Computed values

crystal & case & functional & remark & thermochemical threshold energy at 0 K [eV] \\
\hline
dissociative electron capture by gaseous BaCl$_2$ to give BaCl + Cl⁻ & - & B2GP-PLYP-D3(BJ)//ωB97X-D3(BJ) & not checked against measurements & 1.35 \\
the gas-phase dissociative electron attachment e⁻ + InH2(NH3) → InH(NH3)⁻ (as loosely held pieces) + H & - & ωB97M-V//ωB97X-D3(BJ) & not checked against measurements & 1.62 \\
gas-phase ion-pair formation e⁻ + EtOH → CH3CHOH⁺ + H⁻ + e⁻ & parent molecule: ethanol & B2GP-PLYP-D3(BJ)//ωB97X-D3(BJ) & not checked against measurements & 10.09 \\
electron-induced dipolar dissociation of gaseous RuBr$_3$ into Br⁻ and RuBr$_2$⁺ & - & B2GP-PLYP-D3(BJ)//ωB97X-D3(BJ) & not checked against measurements; a ground state's spin is unsure & 8.08 \\